Calculated properties

O₃ on Cp-precovered Ir(211) (1.6 Cp/nm²), 1.82 nm² surface supercell
functional: rev-vdW-DF2
remark: includes a transfer of charge that depends on the cell, and is probably overstated; an adsorbed state may be short-lived; only a state on top of the layer, and a chemisorbed one may have been missed; it may split as it lands
longest intra-adsorbate O-O bond length: 1.32 angstrom